Computed values

Crystal & Symmetry & Functional & Result \\
\hline
SrAuP & P6_3/mmc & r2SCAN & crystal density 7.55 g/cm3; cohesive energy (E_coh) 3.92 eV per atom; DOS at EF 0.04 per eV per atom \\
Ti4FeB6 & Cmmm & r2SCAN & crystal density 5.01 g/cm3; signed distance to the hull of all other phases (positive above) 11 meV/atom; cohesive energy (E_coh) 6.45 eV per atom; DOS at EF 0.25 per eV per atom \\